iPrOH adsorbed on bare Mo(110), molecular adsorbate, areal density 0.89 nm⁻²
functional: rev-vdW-DF2
minimum O-Mo distance between adsorbate O and surface Mo: 2.36 Å

H$_2$O/β-Mo$_2$N(001) (clean surface), molecular adsorbate, areal density 0.69 nm⁻²
functional: RPBE
remark: the surface is metastable, as it has a lower form
minimum O-Mo distance between adsorbate O and surface Mo: 2.39 Å